hexagonal TiB2 (titanium diboride) (P6/mmm), Sn diffusing by the vacancy mechanism, on Ti's site, paired with a vacancy of Ti, rich limits set by the pure elements or spontaneous vacancies, ignoring other compounds by optB86b-vdW on r2SCAN geometries (remark: the same calculation in r2SCAN missed its lab check; may not be converged with the cell's size; an upper bound; diffusion in real samples may be far faster) → diffusion activation energy at the equilibrium vacancy concentration under Ti-rich conditions 10.36 eV, diffusion activation energy at the equilibrium vacancy concentration under B-rich conditions 7.07 eV
cubic Mo (molybdenum) (Im-3m), Y diffusing by the vacancy mechanism, on Mo's site, paired with a vacancy of Mo by optB86b-vdW on r2SCAN geometries (remark: the same calculation in r2SCAN missed its lab check on differences between solutes) → Q with thermal equilibrium vacancies 3.87 eV, activation energy of diffusion at a fixed vacancy concentration 0.98 eV
orthorhombic IrSi (iridium monosilicide) (Pnma), Pd diffusing by the vacancy mechanism, on Ir's site, paired with a vacancy of Ir, axes b < a < c, rich limits set by the pure elements or spontaneous vacancies, ignoring other compounds by RPBE on r2SCAN geometries (remark: the same calculation in r2SCAN missed its lab check; an upper bound; diffusion in real samples may be far faster) → diffusion activation energy at the equilibrium vacancy concentration under Ir-rich conditions 4.39 eV, diffusion activation energy at the equilibrium vacancy concentration under Si-rich conditions 3.07 eV
hexagonal TaN (tantalum nitride) (P-62m), W diffusing by the vacancy mechanism, on Ta's site, paired with a vacancy of Ta, rich limits set by the pure elements or spontaneous vacancies, ignoring other compounds by r²SCAN (remark: this method missed its lab check; may not be converged with the cell's size; a lower path may be missing; diffusion in real samples may be far faster) → diffusion activation energy at the equilibrium vacancy concentration under Ta-rich conditions 6.73 eV, diffusion activation energy at the equilibrium vacancy concentration under N-rich conditions 4.03 eV
cubic ZrN (zirconium nitride) (Fm-3m), Ga diffusing by the vacancy mechanism, on N's site, paired with a vacancy of N, rich limits set by the pure elements or spontaneous vacancies, ignoring other compounds by optB86b-vdW on r2SCAN geometries (remark: the same calculation in r2SCAN missed its lab check; diffusion in real samples may be far faster) → diffusion activation energy at the equilibrium vacancy concentration under Zr-rich conditions 3.06 eV, diffusion activation energy at the equilibrium vacancy concentration under N-rich conditions 5.88 eV
ZrC (Fm-3m), Zn migration by the vacancy mechanism, on C's site, paired with a vacancy of C, rich limits set by the pure elements or spontaneous vacancies, ignoring other compounds by r²SCAN (remark: this method missed its lab check; diffusion in real samples may be far faster) → diffusion activation energy at the equilibrium vacancy concentration under Zr-rich conditions 3.15 eV, diffusion activation energy at the equilibrium vacancy concentration under C-rich conditions 4.30 eV
hexagonal ZrB2 (zirconium diboride) (P6/mmm), Si diffusing by the vacancy mechanism, on Zr's site, paired with a vacancy of Zr, rich limits set by the pure elements or spontaneous vacancies, ignoring other compounds by RPBE on r2SCAN geometries (remark: the same calculation in r2SCAN missed its lab check; may not be converged with the cell's size; diffusion in real samples may be far faster) → diffusion activation energy at the equilibrium vacancy concentration under Zr-rich conditions 8.31 eV, diffusion activation energy at the equilibrium vacancy concentration under B-rich conditions 5.32 eV
cubic NiAl (nickel monoaluminide) (Pm-3m), Cd diffusing by the vacancy mechanism, on Al's site, paired with a vacancy of Al, rich limits set by the pure elements or spontaneous vacancies, ignoring other compounds by optB86b-vdW on r2SCAN geometries (remark: the same calculation in r2SCAN missed its lab check; an upper bound; diffusion in real samples may be far faster) → diffusion activation energy at the equilibrium vacancy concentration under Ni-rich conditions 2.52 eV, diffusion activation energy at the equilibrium vacancy concentration under Al-rich conditions 3.58 eV
hexagonal Ti3SiC2 (titanium silicon carbide) (P63/mmc), vanadium diffusing by the vacancy mechanism, on Si's site, paired with a vacancy of Si by optB86b-vdW on r2SCAN geometries (remark: the same calculation in r2SCAN missed its lab check; diffusion in real samples may be far faster) → Q with thermal equilibrium vacancies (relative to bulk Si) 3.23 eV
cubic RuTi (Pm-3m), Fe diffusing by the vacancy mechanism, on Ti's site, paired with a vacancy of Ti, rich limits set by the pure elements or spontaneous vacancies, ignoring other compounds by PBEsol on r2SCAN geometries (remark: the same calculation in r2SCAN missed its lab check; an upper bound; diffusion in real samples may be far faster) → diffusion activation energy at the equilibrium vacancy concentration under Ru-rich conditions 4.98 eV, diffusion activation energy at the equilibrium vacancy concentration under Ti-rich conditions 6.49 eV
orthorhombic TiSi2 (titanium disilicide) (Cmcm), Ag diffusing by the vacancy mechanism, on Si's site, paired with a vacancy of Si, axes a < c < b, rich limits set by the pure elements or spontaneous vacancies, ignoring other compounds by PBEsol on r2SCAN geometries (remark: the same calculation in r2SCAN missed its lab check; diffusion in real samples may be far faster) → diffusion activation energy at the equilibrium vacancy concentration under Ti-rich conditions 1.04 eV, diffusion activation energy at the equilibrium vacancy concentration under Si-rich conditions 2.05 eV
hexagonal HfB2 (hafnium diboride) (P6/mmm), Cr diffusing by the vacancy mechanism, on Hf's site, paired with a vacancy of Hf, rich limits set by the pure elements or spontaneous vacancies, ignoring other compounds by r²SCAN (remark: this method missed its lab check; may not be converged with the cell's size; diffusion in real samples may be far faster) → diffusion activation energy at the equilibrium vacancy concentration under Hf-rich conditions 10.12 eV, diffusion activation energy at the equilibrium vacancy concentration under B-rich conditions 6.91 eV
tetragonal MoSi2 (molybdenum disilicide) (I4/mmm), Re diffusing by the vacancy mechanism, on Mo's site, paired with a vacancy of Mo, rich limits set by the pure elements or spontaneous vacancies, ignoring other compounds by PBEsol on r2SCAN geometries (remark: the same calculation in r2SCAN missed its lab check; may not be converged with the cell's size; a structure wasn't relaxed in its final electronic state; an upper bound; diffusion in real samples may be far faster) → diffusion activation energy at the equilibrium vacancy concentration under Mo-rich conditions 10.11 eV, diffusion activation energy at the equilibrium vacancy concentration under Si-rich conditions 8.30 eV
trigonal V2N (divanadium nitride) (P-31m), Bi diffusing by the vacancy mechanism, on V's site, paired with a vacancy of V, rich limits set by the pure elements or spontaneous vacancies, ignoring other compounds by RPBE on r2SCAN geometries (remark: the same calculation in r2SCAN missed its lab check; diffusion in real samples may be far faster) → diffusion activation energy at the equilibrium vacancy concentration under V-rich conditions 3.20 eV, diffusion activation energy at the equilibrium vacancy concentration under N-rich conditions 1.93 eV
orthorhombic ZrSi2 (zirconium disilicide) (Cmcm), Ir diffusing by the vacancy mechanism, on Zr's site, paired with a vacancy of Zr, axes c < a < b, rich limits set by the pure elements or spontaneous vacancies, ignoring other compounds by r²SCAN (remark: this method missed its lab check; an upper bound; diffusion in real samples may be far faster) → diffusion activation energy at the equilibrium vacancy concentration under Zr-rich conditions 6.63 eV, diffusion activation energy at the equilibrium vacancy concentration under Si-rich conditions 5.05 eV
hexagonal Re (rhenium) (P63/mmc), Ge diffusing by the vacancy mechanism, on Re's site, paired with a vacancy of Re by optB86b-vdW on r2SCAN geometries (remark: the same calculation in r2SCAN missed its lab check on differences between solutes) → Q with thermal equilibrium vacancies 4.67 eV, activation energy of diffusion at a fixed vacancy concentration 1.33 eV